Calculated properties

- inward diffusion of O at the Mo/Si-terminated tetragonal MoSi2(110) surface, O overlayer of areal density 5.6 nm⁻² (3 atoms per cell), most weakly held atom penetrating from its optimal site no more than 2.15 Å beneath the surface to its optimal site 2.15 to 4.3 Å beneath it, remainder left adsorbed: RPBE on rescaled rev-vdW-DF2 geometries (remark: not checked against measurements; metastable, as a structure with another adatom moved lies lower) energy barrier for the entire pathway, neglecting zero-point vibrational energy 2.74 eV
- theta-Al2O3 (C2/m), N on O's site next to N on O's site, charge +2, at a 3-fold site of O, Ci symmetry, local vibrational mode: the only one, mainly a stretch of N-N: r2SCAN meta-GGA (remark: its lab check passed, but had no case like this) vibrational frequency in the harmonic approximation 1502 cm⁻¹, harmonic vibrational wavenumber after double ¹⁴N → ¹⁵N substitution of the defect's two N atoms 1452 cm⁻¹
- ZrSi2 (Cmcm, No. 63), Co diffusing interstitially, cell edges c, a, b in order of increasing length: RPBE on r²SCAN geometries (remark: not checked against measurements) Em along [001] 3.46 eV, upper limit of the migration energy within the (010) plane 3.49 eV, Em (3D), upper bound 4.70 eV, transition-state solution energy of Co, highest saddle, vs. elemental bulk Co 2.22 eV
- amorphous oxide with a metal composition of In:Ga:Zn = 1:3:2, In atom (neighbours O at 2.12, 2.14, 2.20, 2.20, 2.21 and 2.25 Å; nearest metal In at 3.19 Å; 5.07 Å from the defect) at an O vacancy with one H 4.2 Å away (charge 0; as H on metal; the missing O was bonded to 2 In and 1 Ga; the metals nearest to the vacant site are Ga at 1.9 Å, Zn at 1.9 Å, Zn at 2.3 Å, In at 3.1 Å and Ga at 3.8 Å): r2SCAN meta-GGA (remark: a learned potential made the glass; this form is never the stable one in HSE06) l = 0 component of the spin population in the atom's PAW augmentation sphere 0.003 electrons, p-projected spin density integrated over the atomic PAW sphere 0.002 electrons, net spin of d character in the atom's projector augmented-wave sphere 0.001 electrons
- Ru(0001) with hcp-site O at one-quarter-monolayer coverage in a (2×2) arrangement, band of the antisymmetric C-H stretch of CH3 bonded to N (the higher in wavenumber of 2 such; 9 modes per cell) at the reacting site after the step Ti(NMe2)4 → Ti(NMe2)3* + NMe2*, slab model with a cell area of 1.0 nm²: DFT (PBEsol) (remark: not checked against measurements; the product may have lower forms) per-cell infrared absorption intensity for light polarized normal to the surface 11 km/mol
- CuInP2Se6 monolayer, CuInP2S6 structure type, biaxial strain ε = -1%, optimized from a polar starting geometry, P↑: r2SCAN meta-GGA (remark: the same calculation in r2SCAN+rVV10 missed its lab check) signed offset of the mobile cation above the layer's midplane 1.345 Å
- amorphous Si3N4 slab bearing 4.3 NH2 and 4.3 NH per square nanometer of surface, band of the rock of CH3 bonded to N (the 3rd highest in wavenumber of 4 such; 3 modes per cell) at the reacting site after the step N-H* + Hf(NMe2)4 → N-Hf(NMe2)3* + HNMe2, slab model with a cell area of 1.2 nm²: DFT (PBEsol) (remark: not checked against measurements; one small patch, and a learned potential made the glass; the product may have lower forms) per-cell infrared absorption intensity for light polarized normal to the surface 0.9 km/mol
- surface step AlH3* + CuI* → AlH3I* + Cu* on the Al/Cu-terminated (101) surface of θ-CuAl2: r²SCAN+rVV10//rev-vdW-DF2 (remark: this method puts whole depositions too far uphill) ΔE of reaction with adsorbates at infinite separation 0.21 eV
- Ca-doped wurtzite ZnO with Ca on 25% of cation sites, (0001) thin film under +2% biaxial strain, one quasirandom Zn36Ca12O48 supercell: r²SCAN+rVV10 (remark: not checked against measurements) kt² 23.4 %
- cyclic adsorbate C(CH3)(SiCl)CHCHCHCH on the Si termination of HfSi(210) (lattice constants a > c > b): rev-vdW-DF2 (remark: some starts fell apart, so it may be short-lived) shortest adsorbate-surface Si-Si bond length 2.34 Å, minimum adsorbate–surface Si–Hf distance 2.59 Å, minimum adsorbate–surface Cl–Hf distance 2.58 Å, minimum adsorbate–surface C–Hf distance 2.77 Å, length of the longest C-C bond within the adsorbed species 1.53 Å, d(C–Si) in the adsorbate 1.98 Å
- Rh(111) (clean surface), ordered monolayer of the phosphonic acid C11H25O3P (R-PO(OH)2 → RPO3H* + ½ H2, R = undecyl): optB88-vdW on rev-vdW-DF2 geometries (remark: this kind of calculation missed its lab check) most favourable monolayer density in terms of energy per molecule (of 3.22, 4.02 and 4.6) 4.60 molecules/nm²
- the gas-phase reaction Ru(cymene) + Si(OH)(NH2)3 → RuH(OSi(NH2)3)(cymene), second reactant: a molecular model of a silanol on nitride; surface modeled: silicon nitride; cymene: p-cymene: PBE0-D3(BJ)//ωB97X-D3(BJ) (ωB97X-V for some structures) (remark: not checked against measurements; the new group bends back onto the metal, which a surface may not allow) ΔHr(T = 298 K) -233.9 kJ/mol
- amorphous oxide with a metal composition of In:Ga:Zn = 5:1:6, Ga atom (with a share of the trapped electrons; neighbours O at 1.91, 1.93 and 1.98 Å; nearest metal Zn at 2.42 Å; 1.71 Å from the defect) at an O vacancy with one H 2.0 Å away (charge -1; as H on metal; the missing O was bonded to 1 In, 1 Ga and 1 Zn; the metals nearest to the vacant site are Zn at 1.6 Å, Ga at 1.7 Å, In at 2.3 Å, Zn at 3.4 Å and In at 3.4 Å): LAK ΔSCF on r²SCAN geometries (remark: not checked against measurements; a learned potential made the glass; it may ionize in a larger cell; metals trap two of the electrons, and in HSE06 such forms are almost never as stable as charge +1; without the cell's charged background, about 0.2 eV higher per unit of positive charge) ΔBE(Ga 2p) relative to the Ga mean in the defect-free film -0.91 eV
- ordered Mg0.25Zn0.75Se (P-43m, No. 215), Ru_Mg, ordered alloy: DD-RSH-CAM r_min(Ru–Se), charge state q = -1 2.55 Å, Ru displacement from the ideal lattice site, charge state -1 0.01 Å
- amorphous InGaO_x (In/Ga = 1/1), O atom (bonded to 3 In and 1 Ga; 2.90 Å from the defect) at interstitial H (charge +1; as a hydroxyl; nearest metals Ga at 2.3 Å, Ga at 2.4 Å, Ga at 2.7 Å, Ga at 2.8 Å and In at 2.9 Å): r2SCAN meta-GGA (remark: such values missed their lab check; a learned potential made the glass) C_Q(¹⁷O) -1.86 MHz, asymmetry parameter of the nuclear quadrupole interaction 0.85
- antipolar orthorhombic (Pbca) Hf0.25Zr0.75O2 with Y on 12.5% of the cation sites and compensating vacancies on 3.12% of the O sites, stress-free, one quasi-random Zr21Hf7Y4O62 cell: DFT-LDA shortest pseudocubic lattice parameter 5.039 Å, pseudocubic lattice parameter bpc, with apc ≤ bpc ≤ cpc 5.086 Å, longest pseudocubic lattice parameter 5.184 Å
- the gas-phase dissociative electron attachment e⁻ + LaCl2(OEt) → LaCl(OEt)⁻ + Cl: r²SCAN-D4//ωB97X-D3(BJ) (remark: not checked against measurements) thermodynamic threshold energy at 0 K 4.58 eV
- alpha-GaN, (Li_Ga–Mg_Ga) defect complex, N↑ − N↓ equivalent to 1 μB at q = -2 and 0 μB at q = -3: HISS (remark: the pair isn't bound at some charges; this method missed its lab check) E(2-/3-) - E_VBM 2.44 eV, E_CBM - E(2-/3-) 1.62 eV
- amorphous InZnO_x (In/Zn = 2/1), In atom (bonded to 5 O; to 6 O without the defect; 2.02 Å from the defect) at an O vacancy (charge +2; the missing O was bonded to 3 In; nearest metals In at 2.0 Å, In at 2.3 Å, Zn at 3.3 Å, In at 3.3 Å and In at 3.6 Å): r2SCAN meta-GGA (remark: not checked against measurements; a learned potential made the glass; the structure isn't a minimum in HSE06; includes a lasting rearrangement of the glass; without the cell's charged background, about 0.2 eV higher per unit of positive charge; with the core hole its sign may differ) initial-state In 1s core-level shift (CLS) from the mean In binding energy in the defect-free film 0.34 eV, change in the atom's initial-state In 1s binding energy on introducing the defect 0.42 eV
- α-cristobalite SiO2(101) with 4.9 single silanols per nm², band of the symmetric Hf-Cl stretch of Cl bonded to Hf (mixed with the skeletal bend at Hf bonded to three Cl and three O; one mode per cell) at the reacting site after the step Ta-O-H* + HfCl4 → Ta-O-HfCl3* + HCl (earlier: TaCl5 binds at O-H and loses Cl as HCl, then H2O replaces the grafted group's Cl with OH, releasing HCl (four times)), 1.6 nm² cell: rev-vdW-DF2 (remark: such values missed their lab check in r2SCAN+rVV10; the product may have lower forms; less sure, as it couples to atoms that were held) vibrational frequency in the harmonic approximation 328 cm⁻¹
- LiF(100), ligand transfer F* + CH3COCl → Cl* + CH3COF, which hands Cl to a top Li atom (originally bonded to 5 F), 1.18 nm² cell: rev-vdW-DF2//r²SCAN+rVV10 (remark: not checked against measurements) binding energy of the reactant on the surface before reaction (negative if bound) -0.30 eV, net reaction energy including product desorption, relative to the separated reactants 0.25 eV, ΔE from separated reactants to adsorbed products, prior to desorption -0.16 eV, energy change on desorption of the gaseous product 0.41 eV
- single Zr-for-Mo substitution in the uppermost atomic plane of Mo(100): BEEF-vdW on rescaled rev-vdW-DF2 geometries (remark: the same calculation in rev-vdW-DF2 missed its lab check on pure metals) substitution energy E_sub (Zr on the Mo site, elemental solid reference states) -1.23 eV, energy of the impurity at this site relative to the same kind of site 4.6 Å deep (negative means more stable here) -1.40 eV
- Nb-site Si in amorphous NbN, average over sites: RPBE on r²SCAN geometries (remark: not checked against measurements; a learned potential made the glass; some hops end in hardly any well; sites were chosen for an easy hop of the host's atom) energy barrier for hopping into an adjacent Nb vacancy 1.18 eV
- hexagonal La2O3 (P-3m1, No. 164), (Al_La–Hf_La) defect complex, charge +1, C1 but nearly Cs symmetry, local vibrational mode: the 5th highest of 5: r2SCAN meta-GGA (remark: its lab check passed, but had no case like this; may lie within the host's longitudinal optical band) vibrational frequency in the harmonic approximation 570 cm⁻¹
- In on Al's site near the interface of amorphous Al2O3 on amorphous InGa3Zn2O8, 0.9 Å into the amorphous Al2O3 from interface 1, at a site bonded to 6 O, Fermi level at the VBM of amorphous InGa3Zn2O8, against tetragonal In and fcc Al: HISS (remark: one site in one model; a hybrid's energy for a metal is a doubtful reference; not checked against measurements) formation energy for a defect charge of 0 3.95 eV
- cyclo[CCCH2CH2CCCH2CH2]* → cyclo[CCCH2CH2CCCH2CH]* + H* on Ir(100): harmonic transition-state theory on rev-vdW-DF2 (remark: this method missed its lab check on barriers) log10 of the forward rate coefficient in s⁻¹ at 200 °C 6.0, log10 of the forward rate coefficient in s⁻¹ at 300 °C 7.3, log10 of the forward rate coefficient in s⁻¹ at 400 °C 8.2, common logarithm of the rate constant of the back reaction in s⁻¹ per site, at 300 °C and unit coverages 4.6
- adjacent Si_B + H_ads pair in freestanding 1L h-BN: rev-vdW-DF2 ground-state charge for electron chemical potential at midgap 0.00 e
- amorphous oxide with a metal composition of In:Ga:Zn = 1:4:1, In atom (with a share of the trapped electrons; neighbours O at 2.20, 2.22, 2.26, 2.30 and 2.43 Å; nearest metal Ga at 2.76 Å; 2.92 Å from the defect) at interstitial H (charge -1; as a hydroxyl; nearest metals Ga at 2.4 Å, Zn at 2.4 Å, Ga at 2.5 Å, Ga at 2.5 Å and In at 2.8 Å): r2SCAN meta-GGA (remark: not checked against measurements; a learned potential made the glass; metals trap two of the electrons, and in HSE06 such forms are almost never as stable as charge +1; without the cell's charged background, about 0.2 eV higher per unit of positive charge; with the core hole its sign may differ) initial-state In 1s core-level shift (CLS) from the mean In binding energy in the defect-free film 0.18 eV, change in the atom's initial-state In 1s binding energy on introducing the defect 0.26 eV
- bare Ge(100) in the p(2×2) buckled-dimer reconstruction, C atom (in C2H6N; bonded to 3 H and N; one of 2 alike) of the adsorbed product of the step Hf(NMe2)3* → Hf(NMe2)2* + NMe2* (earlier: Hf(NMe2)4 dissociates at its bond to NMe2), surface coverage 0.78 nm⁻²: PBEsol ΔSCF on r²SCAN+rVV10 geometries (remark: not checked against measurements; the product may have lower forms) core-level C 1s binding-energy shift relative to C bonded to 3 H and N in gaseous Hf(NMe2)4, a mean over 8 such atoms -0.83 eV
- chlorinated m-HfO2(-111), Cl areal density 9.2 × 10¹⁴ cm⁻², ligand transfer Cl* + CF3COOH → CF3COO* + HCl, which hands CF3COO to a top Hf atom (originally bonded to 4 O and 3 Cl), in-plane supercell area: 1.31 nm2: RPBE//r²SCAN+rVV10 (remark: not checked against measurements; includes the strain of a crowded layer) binding energy of the reactant on the surface before reaction (negative if bound) 0.05 eV, reaction energy from the separated reactants to the separated products, in the surface's lowest form found 0.19 eV
- reaction Ni(CH2CHCH2)(Cp)* → Ni(Cp)* + CH2CHCH2* on Ni/Si-terminated NiSi(111) precovered with 1.7 CH2CHCH2 per nm², periodic surface cell of 1.16 square nanometres: optB88-vdW//rev-vdW-DF2 (remark: the same calculation in rev-vdW-DF2 missed its lab check on clean surfaces' barriers; only an estimate, as no saddle converged) barrier height from the adsorbed reactant to the transition state 0.40 eV, transition-state energy referenced to the vapour-phase reactant -1.61 eV
- hydroxylated monoclinic ZrO2(-111) surface (4.5 bridging OH/nm²), N atom (in C4H12HfN2; bonded to 2 C and Hf, and to Zr of the surface) of the adsorbed product of the step O-H* + O-Hf(NMe2)3* → (O)2Hf(NMe2)2* + HNMe2 (earlier: Hf(NMe2)4 binds at O-H and loses NMe2 as HNMe2), surface coverage 0.75 nm⁻²: r²SCAN ΔSCF on r²SCAN+rVV10 geometries (remark: not checked against measurements; the product may have lower forms) N 1s XPS chemical shift vs. N bonded to 2 C and one Hf in gaseous tetrakis(dimethylamido)hafnium -0.37 eV, initial-state (IS) shift of the N 1s core-electron binding energy from that of N attached to 2 C and Hf in gaseous Hf[N(CH₃)₂]₄ 0.74 eV, final-state relaxation part of the N 1s chemical shift relative to N bonded to 2 C and one Hf in an isolated Hf(NMe2)4 molecule -1.11 eV